First-principles data

1. TiTa2AlC2 (P63/mmc), Sn(Al) defect, site fraction 1/8: HSE06 density of electronic states g(E) within roughly 0.4 eV on either side of the Fermi level 0.240 states/eV per atom
2. FeCo3Si4 (R3): HSE06 density of electronic states g(E) within roughly 0.4 eV on either side of the Fermi level 0.123 states/eV per atom, spin polarisation near the Fermi level 97.43 %, maximum spin magnetic moment on a single atom 1.102 μ_B
3. Fe5Al8 (I-43m), Pd(Fe) defect (12-fold site), site fraction 1/10: HSE06 density of electronic states g(E) within roughly 0.4 eV on either side of the Fermi level 0.315 states/eV per atom, spin polarisation near the Fermi level -15.67 %, M_tot per cell 20.47 μ_B, maximum spin magnetic moment on a single atom 2.959 μ_B
4. FeCo3Al2 (P4/mmm): AM05 (remark: doubtful: the average over energy may be far from the value at the Fermi level itself, and can even change the other way) density of electronic states g(E) within roughly 0.4 eV on either side of the Fermi level 0.534 states/eV per atom, spin polarisation near the Fermi level -15.11 %